At the r²SCAN+rVV10 level, LaAuSeS (Pbcm) shows an E_form of -1.55 eV atom⁻¹.

According to r²SCAN+U, Fr4InCrCl8 (francium indium chromium chloride) (#65) has an E_form of -1.83 eV atom⁻¹.

According to DFT (r2SCAN), Nb5MoN3 (niobium molybdenum nitride) (#8) has an E_form of -0.93 eV atom⁻¹.

According to r²SCAN+rVV10, LaBiTe3 (lanthanum bismuth telluride) (#166) has an E_form of -0.98 eV atom⁻¹.

At the DFT (r2SCAN) level, Sr4Ni3O9 (P-6) shows an E_form of -2.04 eV atom⁻¹.

According to DFT (r2SCAN), CoFeSe4 (cobalt iron selenide) (#10) (no spin) has an E_form of -0.27 eV atom⁻¹.

At the r²SCAN+rVV10 level, Gd4NaAs3S2 (#166) shows an E_form of -1.86 eV atom⁻¹.

According to DFT (r2SCAN), Mg2ScRuO6 (P1) has an E_form of -2.53 eV atom⁻¹.

According to DFT (r2SCAN), Th6Si2P (#140) has an E_form of -0.69 eV atom⁻¹.

At the DFT-PBE level, ErPdGe (P-62m) shows an E_form of -0.95 eV atom⁻¹.

According to HSE06+D3, TlPH4I4 (#88) has an E_form of -0.19 eV atom⁻¹.

According to DFT (r2SCAN), RuSiP3 (#2) has an E_form of -0.45 eV atom⁻¹.